Ti$_5$Ge$_3$ (P6$_3$/mcm), point defect $\mathrm{Cd_{Ge}}$, site fraction 1/12 by r2SCAN+SOC (remark: doubtful: it includes the strain energy of another functional's geometry) → substitution energy 2.6 eV